Within HSE, YNiSi (space group I4_1md) is found to have a calculated Eg of 0.00 eV. NaReF6 (space group R-3m) was studied in GGA-PBEsol, where its V/N equals 13.8 Å3/atom. BAl4As4Sb (space group I-4m2) was studied in GGA-PBEsol, where its bulk modulus B equals 74 GPa. Within HSE, RhC6N6H3 (space group P-31m) is found to have a calculated Eg of 7.10 eV. Within rev-vdW-DF2, Pt2S2SeTe (space group P21/m) (at 1 GPa) is found to have a mean density of states in a window of roughly ±0.4 eV centred on EF of 0.294 states/eV per atom. Within r2SCAN+rVV10, GaBN2 (space group P-6m2) is found to have a V/N of 12.5 Å3/atom. Mo2SSeTe2 (space group P3m1) was studied in HSE06+D3(BJ), where its calculated minimum direct energy gap equals 1.383 eV. Within r2SCAN+D3(BJ), AlAgF6 (space group R-3) (remark: doubtful: the average over energy may be far from the value at the Fermi level itself, and can even change the other way) is found to have a mean density of states in a window of roughly ±0.2 eV centred on EF of 1.315 states/eV per atom.